DFT results

intermetallic ZrCo6Sn6 (P6/mmm, hexagonal)
functional: DFT-r2SCAN
net magnetic moment μ: 0.00 μB per atom

titanium telluride (Ti5Te8) (C2/m, monoclinic)
functional: r²SCAN+rVV10
net magnetic moment μ: 0.00 μB per atom

Ac5Nb2O12 (C2/m)
functional: DFT-r2SCAN
net magnetic moment μ: 0.00 μB per atom

C3 N6 Yb2 (R-3c, rhombohedral)
functional: DFT-r2SCAN
net magnetic moment μ: 0.18 μB per atom

zirconium manganese antimonide (Zr5MnSb2) (I4/mcm, tetragonal)
functional: DFT-r2SCAN
net magnetic moment μ: 0.00 μB per atom

intermetallic Y2Pd9Cu (P4/mmm, tetragonal)
functional: DFT-r2SCAN
net magnetic moment μ: 0.03 μB per atom

intermetallic ScFeGa2 (Pnma, orthorhombic)
functional: DFT-r2SCAN
net magnetic moment μ: 0.60 μB per atom

PbVI4 (C2/m)
functional: r²SCAN+U+rVV10
net magnetic moment μ: 0.50 μB per atom

intermetallic TaNbMoMn (F-43m, cubic)
functional: DFT-r2SCAN
net magnetic moment μ: 0.16 μB per atom

Ta3CrAl2C2 (P3m1)
functional: DFT-r2SCAN
net magnetic moment μ: 0.29 μB per atom

strontium manganese tantalum oxide (Sr4MnTaO8) (Cmmm, orthorhombic)
functional: r²SCAN+U
net magnetic moment μ: 0.00 μB per atom

Ba4 F4 Fe3 S6 (Pnma, orthorhombic)
functional: DFT-r2SCAN
net magnetic moment μ: 0.00 μB per atom

Co4NiPt4 (I4/mmm)
functional: DFT-r2SCAN
net magnetic moment μ: 1.14 μB per atom

intermetallic Co3Zn (P4/mmm, tetragonal)
functional: DFT-r2SCAN
net magnetic moment μ: 1.30 μB per atom

Ba6 Ge1 O2 (C2/m, monoclinic)
functional: r²SCAN+rVV10
net magnetic moment μ: 0.00 μB per atom

calcium europium molybdenum oxide (CaEu2MoO6) (P21/c, monoclinic)
functional: DFT-r2SCAN
net magnetic moment μ: 1.40 μB per atom